At the HSE06//r²SCAN+rVV10 level, the reaction H(surface) + 1/2 F2(g) → F(surface) + 1/2 H2(g) on H-terminated Si(111) surface, one H atop each top Si atom, after F substitution of 7.8 H nm⁻² (1.15 nm² cell) (remark: r2SCAN+rVV10 missed its lab check on metals) shows a mean reaction energy (from zero up to this coverage) of -3.68 eV. At the r²SCAN molecular dynamics level, a lattice N atom given an initial recoil energy in Si<sub>3</sub>N<sub>4</sub> (β-Si3N4 structure, on a threefold axis, bonded to 3 Si, 182-atom cell at 0 K, kicked along [0.03 -0.27 0.24 1], 41° from pointing at a bonded neighbour, on a line that passes 0.9 Å from the N atom 2.7 Å ahead, one trajectory after a recoil of 17.2 eV) shows a distance of the struck atom from its site (at 2.99 fs) of 0.45 Å, a distance of the struck atom from its site (at 3.8 fs) of 0.55 Å, a distance of the struck atom from its site (at 5.6 fs) of 0.77 Å, a distance of the struck atom from its site (at 7.67 fs) of 0.97 Å, a distance of the struck atom from its site (at 12.47 fs) of 1.32 Å and a distance of the struck atom from its site (at 17.65 fs) of 1.53 Å. At the HSE06 on r²SCAN+rVV10 geometries level, wurtzite AlN with In on 8.33% of the cation sites ((0001) film at +3% biaxial strain, one quasi-random Al44In4N48 cell, uniform polarization reversal through the layered hexagonal structure) shows a theoretical band gap (at the transition state) of 4.10 eV. According to r²SCAN+rVV10, one CH4 molecule in amorphous SiN:H containing 20 at.% hydrogen (modeled as Si<sub>44</sub>N<sub>62</sub>H<sub>26</sub>) (at one cell's lowest site, centred 2.1 Å from the nearest atom of the undisturbed glass, closest contact H to H 1.76 Å, at rest) (remark: the glass is a bond-switching model) has a harmonic wavenumber of the guest with the glass held still (highest mode) of 3220 cm-1, a harmonic wavenumber of the guest with the glass held still (2nd highest mode) of 3180 cm-1, a harmonic wavenumber of the guest with the glass held still (3rd highest mode) of 3140 cm-1, a harmonic wavenumber of the guest with the glass held still (4th highest mode) of 3030 cm-1, a harmonic wavenumber of the guest with the glass held still (5th highest mode) of 1540 cm-1 and a harmonic wavenumber of the guest with the glass held still (6th highest mode) of 1530 cm-1. At the r2SCAN level, Pca2₁ ZrO<sub>2</sub> with 3.12% Ti on the cation sites (stress-free, one quasi-random Zr31TiO64 cell) shows a mean static permittivity (at fixed strain) of 27.3, a static permittivity along the long axis a (at fixed strain) of 22.6, a static permittivity along b (at fixed strain) of 29.6 and a static permittivity along the polar axis c (at fixed strain) of 29.6. According to rev-vdW-DF2, the reaction Ir(EtCp)(CO)* → Ir(CO)* + (EtCp)* on Ir(111) (remark: this method puts whole depositions too far uphill) has a reaction energy (each species adsorbed separately) of 0.31 eV. According to LC-ωPBE-D3(BJ)/SMD//B3LYP-D4, the aqueous cleavage of the Si-Si bond of Si(SiH3)(OH)2-SiH3 (a cluster model of silicon) by water (helped by ethylenediamine) (3 further explicit waters, etchant at 1 mol/L, associative path) (remark: this method missed its lab check) has a Gibbs energy barrier at 25 °C (largest rise from the reactants or any minimum reached first) of 57.5 kJ/mol and a log10 of the Eyring rate per bond in s⁻¹ (25 °C, 1 mol/L of etchant) of 2.7. At the r²SCAN ΔSCF level, Ti on In's site in bixbyite In2O3 [Ia-3] (charge +1, on the In site with 6 O at 2.13 to 2.23 Å, atom: O with 1 Ti at 1.97 Å and 3 In at 2.22 to 2.32 Å, 2.0 Å from the defect) (remark: such values missed their lab check) shows a core-level O 1s binding-energy shift (relative to the perfect crystal) of 0.41 eV, an initial-state part of the O 1s shift (relative to the perfect crystal) of 0.55 eV and a final-state (screening) part of the O 1s shift (relative to the perfect crystal) of -0.14 eV. At the transition-state theory with Eckart tunneling on ωB97M-V//ωB97X-D3(BJ) level, the gas-phase protolysis Ir(MeCp)(cod) + HCl → Ir(cod)Cl + MeCpH (MeCpH: 1-methylcyclopentadiene, cod: 1,5-cyclooctadiene) (remark: this method missed its lab check on rates) shows a log10 of the rate constant in cm³ molecule⁻¹ s⁻¹ (100 °C, high-pressure limit) of -28.3, a log10 of the rate constant in cm³ molecule⁻¹ s⁻¹ (200 °C, high-pressure limit) of -25.2, a log10 of the rate constant in cm³ molecule⁻¹ s⁻¹ (300 °C, high-pressure limit) of -23.2 and a log10 of the rate constant in cm³ molecule⁻¹ s⁻¹ (400 °C, high-pressure limit) of -21.8. According to HSE06-D3//r²SCAN+rVV10, SiPh(OMe)3 adsorbed on amorphous SiO2 with 4.1 Si-CH3 per nm² (coverage 0.69 per nm², intact) (remark: not checked against measurements; one small patch, and a learned potential made the glass) has an adsorption energy (negative if bound) of -1.04 eV. According to r2SCAN, the (30-35) twin grain boundary in WC-structure MoP (remark: not checked against measurements) has a work of separation of 3.48 J/m². At the r²SCAN ΔSCF level, an In atom (neighbours O at 2.10, 2.13, 2.14, 2.15 and 2.17 Å; nearest metal In at 3.19 Å) in amorphous InGaZnO<sub>4</sub> cooled from the melt at 270 K/ps (defect-free, quenched sample 1) (remark: not checked against measurements; a learned potential made the glass) shows a core-level In 3d binding-energy shift (relative to its element's mean in the defect-free film) of -0.02 eV. At the HSE06 level, interstitial H in amorphous In-Zn oxide (In:Zn = 1:2) (mean over 3 sites with 2 In around the hydroxyl's O, Fermi level at the conduction band minimum, against ½H2) (remark: a learned potential made the glass; not checked against measurements) shows a formation energy (charge +1) of -0.98 eV. At the r²SCAN ΔSCF on r²SCAN+rVV10 geometries level, a surface Hf atom (bonded to 6 O, and to O of the adsorbate; 0.8 Å below the adsorbate-free surface's top heavy atom; one of 2 alike) beside reacted hexafluoroacetylacetone (enol) (split into C5HF6O2 (on Hf) and H (on O)) on clean (-111) face of HfO<sub>2</sub> in the monoclinic phase (coverage 0.76 per nm²) (remark: its lab check passed, but had no case like this; other products may be lower; less sure for a transition metal in a compound) shows a core-level Hf 4f7/2 binding-energy shift (relative to the substrate's own line) of -0.15 eV, an initial-state part of the Hf 4f7/2 shift (relative to the substrate's own line) of -0.28 eV and a final-state (screening) part of the Hf 4f7/2 shift (relative to the substrate's own line) of 0.13 eV. At the transition-state theory on r²SCAN+rVV10 level, the reaction Si-N + HF → Si-F + H-N of one molecule with one Si-N bond in a-Si<sub>4</sub>O<sub>5</sub>N<sub>2</sub> (at one 1.84 Å bond picked for a low product, with the attacked Si bonded to 3 O and 1 N, and the leaving N to 3 Si at angles of 110° and 142° to the bond) (remark: not checked against measurements; a learned potential made the glass; rough, as the saddle's unstable mode wasn't resolved; no tunnelling or back reaction) shows a log10 of the prefactor in s⁻¹ (including the zero-point term, 25 °C) of 13.4, a log10 of the rate constant in s⁻¹ (once the molecule is beside the bond, 400 °C) of 10.6, a log10 of the rate per bond in s⁻¹ (in equilibrium with the gas at 1 bar, 400 °C) of 4.0, a log10 of the prefactor in s⁻¹ (including the zero-point term, 400 °C) of 13.1, a log10 of the rate constant in s⁻¹ (once the molecule is beside the bond, 900 °C) of 11.5 and a log10 of the rate per bond in s⁻¹ (in equilibrium with the gas at 1 bar, 900 °C) of 4.7. According to optB88-vdW//r²SCAN+rVV10, the reaction HfCl4 → HfCl3* + Cl* at a full inhibitor layer of diethyl disulfide (bound by Et2S2 → 2 C2H5S*; 2.5 per nm²), less one molecule per cell, on clean Ru(0001) (1.57 nm² cell) (remark: not checked against measurements; the inhibitors move aside, over an unknown barrier) has a reaction energy (from the separated reactants to the adsorbed products) of -2.68 eV.